Simulation summary

According to r2SCAN with semicore states, an O atom (bonded to 4 Zn at 1.91 to 2.05 Å) in amorphous Ga-Zn oxide (Ga:Zn = 1:5) (defect-free, quenched sample 1) (remark: such values missed their lab check; a learned potential made the glass) has a ¹⁷O C_Q of 1.83 MHz.
According to DD-r2SCAN + one-dimensional multiphonon theory with HSE06 coupling, an Ir_i center in β-silicon nitride [P6_3/m, no. 176] (spin magnetic moments of 2 and 1 μB in charge states +1 and 0, respectively) (remark: from an extrapolated curve; depends on where the coupling is taken; such values missed their lab check badly, and real capture can be far faster) has a hole capture cross section by direct multiphonon emission at room temperature for the defect in charge state 0 of 2e-23 cm².
According to r2SCAN-D4/SMD//B3LYP-D4, the aqueous oxidation of the Si-Si bond of SiF-Si at a corner of a ten-atom cage cut from silicon and capped with H, as on a (111) face (a cluster model of silicon) by HO2⁻ (+3 explicit H₂O, c(etchant) = 1 mol/L, stepwise oxidation, alternative to the most favorable path found) (remark: this method missed its lab check) has a Gibbs free energy of activation ΔG‡ at 25 °C for the greatest climb from the reactants or any previously reached minimum of 61.3 kJ mol⁻¹.
At the r2SCAN+rVV10 level, a β-Ga2O3 film (C2/m phase, (-201) orientation, free-standing, 6 cation layers) (2×1 slab with H2O adsorbed on both sides, 1 per 45 Å² on each, indexed to a 12.2 × 3.0 × 5.8 Å cell) (remark: the same calculation in HSE06 missed its lab check; sensitive to the arrangement of H; the k-mesh can miss a band edge) shows a mean bulk-based ionization potential (IP) of the top and bottom surfaces of 7.79 eV.
According to scalar-relativistic r2SCAN, an isolated pair of neutral Li and Bi atoms (lowest electronic state found, the interaction energy over the bare nuclei's repulsion) (remark: not checked against measurements; lacks spin-orbit coupling, which matters here) has a screening function at an interatomic distance of 2.2 Å of -0.000471 and a screening function at an interatomic distance of 2.4 Å of -0.000847.
At the r2SCAN+rVV10 level, the etch step COF2(g) → COF (on 1 O) + F (on 1 W) (COF2 breaking its C-F bond) on bare monoclinic WO3(001) (1.08 nm² cell) (remark: not checked against measurements; a higher saddle may lie on the way) shows an E(TS) − E(adsorbed state) of 1.23 eV, a transition-state energy vs. reactants at infinite separation of 0.42 eV, an energy barrier for the back reaction of 0.55 eV and an overall barrier (largest rise from any state to a later one) of 1.23 eV.
According to RPBE on r2SCAN geometries, interstitial Sn in Ta2N [P-31m] (remark: not checked against measurements) has a dissolution energy of Sn, referenced to bulk Sn of 8.90 eV.
At the r2SCAN-D4//ωB97X-D3(BJ) level, O-atom loss on electron ionization of gaseous WOCl3 (products: WCl3⁺ + O + 2 e⁻) (remark: not checked against measurements; a ground state's spin is unsure) shows a thermodynamic energy threshold E_thr at 0 K of 15.31 eV.
According to r2SCAN+rVV10, 3-atom Ta cluster supported on α-cristobalite SiO2(101) with a single-silanol density of 4.9 nm⁻² (lowest-lying isomer found, unreacted with the support) (remark: this method missed its lab check; may include a change of the surface itself; a much lower form may have been missed; rests on an intact structure that is metastable against reacting with the surface) has a per-atom dissociation energy of the supported cluster into isolated adatoms of 2.86 eV, an energy to remove one atom from the cluster as an isolated adatom of 4.65 eV, an E_form per atom (vs. bulk metal) of 4.23 eV and a cohesive energy per atom of the adsorbed cluster, including its bonding to the surface, vs. free atoms (positive = bound) of 4.08 eV.
At the HSE06-D3(BJ)//r2SCAN+rVV10 level, the etch step (*Si)3SiCl + HCl(g) → (*Si)2SiCl2 + *SiH (HCl breaking the Si-Si back bond) on Si(111) with one Cl on each top Si atom (in-plane supercell area: 1.15 nm2) (remark: r2SCAN+rVV10 missed its lab check on barriers; other bonds change too) shows an E(TS) − E(adsorbed state) of 3.01 eV, a transition-state energy vs. reactants at infinite separation of 2.85 eV, an energy barrier for the back reaction of 1.73 eV and an overall barrier (largest rise from any state to a later one) of 3.01 eV.
At the HSE06-D3(BJ)//r2SCAN+rVV10 level, the reaction O-H* + HfCl4 → O-HfCl3* + HCl at a full inhibitor layer of (dimethylamino)trimethylsilane (bound by SiMe3(NMe2) + H* → SiC3H9* + C2H7N; 2.7 per nm²), less one molecule per cell, on a-Al2O3 with an OH site density of 7.2 sites/nm² (1.11 nm² periodic slab model) (remark: not checked against measurements; one patch of a glass that a learned potential made; the slab has a lower form) shows an ETS − E(separated reactants) of -1.03 eV, a surface reaction barrier starting from the adsorbed state of 0.98 eV, a ΔETS = ETS(with inhibitor) − ETS(without inhibitor), best site on each surface of 0.85 eV, a ΔE_rxn (separated reactants → adsorbed products) of -1.06 eV and a ΔE_rxn (separated reactants → separated products) of -1.10 eV.
According to DFT-LDA, wurtzite Al0.67Sc0.33N with germanium substituted on 6.25% of cation sites and a compensating cation-vacancy concentration of 2.08% of cation sites (stress-free, Al28Sc16Ge3N48 SQS supercell, one configuration) has a stiffened longitudinal acoustic velocity along c of 8.25 km s⁻¹.